Calculated properties

Compound & System & Method & Remark & Δ$_{r}$H(298 K) [eV] \\
\hline
reaction Cu(hfac)(cod)(g) + 3 [Al(CH3)2Cl]2(g) → CuAl2(s) + Al(hfac)(CH3)2(g) + 3 Al(CH3)Cl2(g) + cod(g) + 7/3 CH3CCH(g) + 35/6 H2(g) & cod: 1,5-cyclooctadiene, hfac: hexafluoroacetylacetonate & ωB97M(2) with measured sublimation enthalpies and rev-vdW-DF2's formation energy of the solid & the same calculation in ωB97M-V missed its lab check & 8.61 \\
reaction Ir(CH2CHCH2)3(g) + 21/2 chd(g) → Ir(s) + 21/2 C6H6(g) + 9 CH4(g) & chd: 1,3-cyclohexadiene & ωB97M-V with measured sublimation enthalpies & this method missed its lab check & -12.43 \\
the reaction WF6(g) + 6 Zn(C2H5)2(g) → W(s) + 6 Zn(C2H5)F(g) + 6 C2H4(g) + 3 H2(g) & - & ωB97M(2) with measured sublimation enthalpies & the same calculation in ωB97M-V missed its lab check & 4.06 \\
the reaction Al(CH3CH(CH2)CH3)3(g) + 1/3 [CuCl]3(g) → Cu(s) + Al(CH3CH(CH2)CH3)2Cl(g) + CH3C(CH2)CH3(g) + 1/2 H2(g) & - & ωB97M-V with measured sublimation enthalpies & this method missed its lab check & -0.59 \\
reaction Ni(CH2CHCH2)Cp(g) → Ni(s) + CpH(g) + 1/2 CH2CHCHCH2(g) + 1/2 C2H2(g) & - & CCSD(T) with measured sublimation enthalpies & - & 1.09 \\
the reaction 3/2 ScCp2Cl(g) → Sc(s) + 1/2 ScCl3(g) + 15/2 C2H2(g) & - & CCSD(T) with measured sublimation enthalpies & - & 18.52 \\
reaction Mo(N(CH3)2)4(g) + 2 CH3OH(g) → Mo(s) + 4 HN(CH3)2(g) + 2 HCHO(g) & - & ωB97M-V with measured sublimation enthalpies & this method missed its lab check & -0.43 \\
reaction Ru(PhEt)(chd)(g) + 5/2 CH3OH(g) → Ru(s) + 7 C2H4(g) + 5/2 CO(g) & PhEt: ethylbenzene, chd: 1,3-cyclohexadiene & ωB97M(2) with measured sublimation enthalpies & the same calculation in ωB97M-V missed its lab check & 4.79 \\
reaction CoCp2(g) + 2 SiHCl3(g) + H2(g) → CoSi(s) + SiCl4(g) + 2 CpH(g) + 2 HCl(g) & - & ωB97M(2) with measured sublimation enthalpies and rev-vdW-DF2's formation energy of the solid & the same calculation in ωB97M-V missed its lab check & 1.21 \\
reaction Ni(CH2CHCH2)2(g) + 4 SiH3N(CH3)2(g) → NiSi2(s) + 2 SiH3CH2CHCH2(g) + 4 HN(CH3)2(g) + H2(g) & - & ωB97M-V with measured sublimation enthalpies and rev-vdW-DF2's formation energy of the solid & this method missed its lab check & -1.96 \\
overall reaction 5 Mo(CO)₆(g) + 6 SiH₂I₂(g) → Mo₅Si₃(s) + 3 SiI₄(g) + 30 CO(g) + 6 H₂(g) & - & CCSD(T) with measured sublimation enthalpies and rev-vdW-DF2's formation energy of the solid & - & 9.04 \\
reaction 3 Al(CH3CH(CH2)CH3)3(g) + 2 Ni(PF3)4(g) → Ni2Al3(s) + 9/2 CH3CH(CH3)CH3(g) + 9/2 CH3C(CH2)CH3(g) + 8 PF3(g) & - & CCSD(T) with measured sublimation enthalpies and rev-vdW-DF2's formation energy of the solid & - & 0.69 \\
reaction 7/3 Al(C2H5)3(g) + RuCl4(g) → RuAl(s) + 4/3 AlCl3(g) + 7 C2H4(g) + 7/2 H2(g) & - & ωB97M(2) with measured sublimation enthalpies and rev-vdW-DF2's formation energy of the solid & the same calculation in ωB97M-V missed its lab check & -2.17 \\
reaction TaH3Cp2(g) + 4 SiHCl3(g) + 13/6 H2(g) → TaSi2(s) + 10/3 CH3CCH(g) + 2 SiCl2(g) + 8 HCl(g) & - & ωB97M-V with measured sublimation enthalpies and rev-vdW-DF2's formation energy of the solid & this method missed its lab check & 12.57 \\
the reaction Ni(EtCp)2(g) + 11/2 [AlH(CH3)2]2(g) → NiAl3(s) + 2 Al(EtCp)(CH3)2(g) + 6 Al(CH3)3(g) + 11/2 H2(g) & - & ωB97M-V with measured sublimation enthalpies and rev-vdW-DF2's formation energy of the solid & this method missed its lab check & 0.34 \\
reaction Rh(C2H4)2(acac)(g) + 7/2 N2H4(g) → Rh(s) + 7 HCN(g) + 2 CO(g) + 11 H2(g) & acac: acetylacetonate & ωB97M-V with measured sublimation enthalpies & this method missed its lab check & 7.24 \\
reaction Ti(C6H6)2(g) + 3/2 SiH3Cl(g) → TiSi(s) + 2 C6H6(g) + 1/2 SiHCl3(g) + 2 H2(g) & - & ωB97M-V with measured sublimation enthalpies and rev-vdW-DF2's formation energy of the solid & this method missed its lab check & -2.61 \\
overall reaction MoI$_{4}$(g) + 2 SiH$_{4}$(g) = MoSi$_{2}$(s) + 4 H$_{2}$(g) + 2 I2(g) & - & ωB97M(2) with measured sublimation enthalpies and rev-vdW-DF2's formation energy of the solid & the same calculation in ωB97M-V missed its lab check & -1.04 \\
reaction Ti(N(CH3)2)2Cl2(g) + 2 SiHCl3(g) + 2 H2(g) → TiSi2(s) + 2 CH3NCH2(g) + 8 HCl(g) & - & ωB97M-V with measured sublimation enthalpies and rev-vdW-DF2's formation energy of the solid & this method missed its lab check & 7.90 \\
the reaction WBr5(g) + 2 SiH3N(CH3)2(g) → WSi2(s) + 2 HN(CH3)2(g) + 5/2 Br2(g) + 2 H2(g) & - & CCSD(T) with measured sublimation enthalpies and rev-vdW-DF2's formation energy of the solid & - & 2.23 \\
the reaction Co(acac)2(g) + (CH3)3CNH2(g) → Co(s) + 2 OCHCHCO(g) + CHCNH2(g) + 3 C2H6(g) & acac: acetylacetonate & ωB97M-V with measured sublimation enthalpies & this method missed its lab check & 5.45 \\
reaction Cu(hfac)(cod)(g) + 3/2 [Al(CH3)2Cl]2(g) + 10 H2(g) → CuAl(s) + 2 Al(CH3)3(g) + cod(g) + CH3CCH(g) + C2H4(g) + 3 HCl(g) + 2 H2O(g) + 6 HF(g) & cod: 1,5-cyclooctadiene, hfac: hexafluoroacetylacetonate & ωB97M-V with measured sublimation enthalpies and rev-vdW-DF2's formation energy of the solid & this method missed its lab check & 2.74 \\